DFT results

TlP2 (P21/c) | r²SCAN+rVV10 | energy separation between the two highest valence bands 0.16 eV
Sc2TmCs3Te6 (C2/m) | r²SCAN+rVV10 | energy separation between the two highest valence bands 0.00 eV
C2H4N8O2Zn (C2/c) | r²SCAN+rVV10 | energy separation between the two highest valence bands 0.00 eV
C12H15NO5 (P21) | r²SCAN+rVV10 | energy separation between the two highest valence bands 0.56 eV
Ti3PbO7 (P21/m) | r²SCAN | energy separation between the two highest valence bands 0.00 eV
IrScSr3O6 (R-3c) | r²SCAN | energy separation between the two highest valence bands 0.10 eV
ordered Cs1.5Na0.5Te (Ibam) | r²SCAN+rVV10 | energy separation between the two highest valence bands 0.00 eV
Y3(BO3)S3 (P-1) | r²SCAN | energy separation between the two highest valence bands 0.20 eV
Zn2MoO4(SeO3) (P21) | r²SCAN | energy separation between the two highest valence bands 0.00 eV
Sr2MgB2O6 (C2/m) | r²SCAN | energy separation between the two highest valence bands 0.00 eV
Lu2SrSe4 (Pnma) | r²SCAN+rVV10 | energy separation between the two highest valence bands 0.06 eV
Pm3Sm5N8 (R-3m) | r²SCAN | energy separation between the two highest valence bands 0.00 eV
FrIn5S8 (C2/m) | r²SCAN | energy separation between the two highest valence bands 0.03 eV
La3MgAlTe7 (P63) | r²SCAN+rVV10 | energy separation between the two highest valence bands 0.00 eV
TlNbK6As4 (Pnma) | r²SCAN+rVV10 | energy separation between the two highest valence bands 0.00 eV
ordered Cd0.5Zn0.5F2 (I41/a) | r²SCAN | energy separation between the two highest valence bands 0.00 eV
RaSbO2Br (Cmcm) | r²SCAN | energy separation between the two highest valence bands 1.26 eV
PtK2As2Se6 (P-3) | r²SCAN+rVV10 | energy separation between the two highest valence bands 0.46 eV
Mg2Ba2As2O (C2/m) | r²SCAN | energy separation between the two highest valence bands 0.01 eV
CuTbCaSe3 (Cmcm) | r²SCAN | energy separation between the two highest valence bands 0.00 eV
BiLaS3 (P21/m) | r²SCAN+rVV10 | energy separation between the two highest valence bands 0.48 eV
C40 chromium disilicide (P6222) | r²SCAN | energy separation between the two highest valence bands 0.50 eV
YAsP4 (P21/m) | r²SCAN | energy separation between the two highest valence bands 0.11 eV
HoNiSb (F-43m) | r²SCAN | energy separation between the two highest valence bands 0.00 eV